DFT results

Crystal, Symmetry, Case, Method, Remark, Result
PbBi2TiO6, R3, -, DFT-PBEsol, -, calculated E_g (direct) 2.322 eV
Ni2HfMg, #71, -, HISS, -, calculated band gap E_g 0.00 eV
Ga4SrSe7, #15, -, hybrid DFT (HSE06), doubtful, m_h* (harmonic average over directions) 1.101 m0
Cd3ZnS2Se2, #160, -, hybrid DFT (HSE06), -, volume 20.6 Å3/atom
Ga2Au2ScY, #12, -, DFT (r2SCAN), -, lattice parameter along the a axis 7.680 Å; length of lattice vector b 4.431 Å; c 6.892 Å; density 9.448 g cm⁻³; avg. NN distance r_NN 2.732 Å; Y–neighbour distance averaged over the 14 closest atoms 3.246 Å
Cd3MgBa2Ge4, #21, "biaxially strained by +1% in the (001) plane, cell otherwise fixed", PBEsol+D3(BJ), -, calculated band gap E_g 0.00 eV
Cd3Zn2Se3STe, Cm, -, r²SCAN+SOC, doubtful: it includes the strain energy of another functional's geometry, alloy formation enthalpy from the Imm2 parent compounds Cd3Zn2Se4Te and Cd3Zn2S4Te -0.384 meV/atom
ZnAu2Zr, #225, -, DFT (LDA), -, volume 16.7 Å3/atom
RhCr3, #221, -, HSE12, -, lowest ω_opt(Γ) (< 0 if imaginary) 180.8 1/cm
LuNaO2, #141, -, hybrid DFT (HSE06), -, calculated band gap E_g 5.73 eV
Ti4C3N, #65, -, TM, -, electronic density of states near the Fermi level (within about 0.2 eV) 0.222 states/eV per atom
Bi2TeO6, #68, -, r²SCAN+D4, -, formation energy per atom -1.22 eV per atom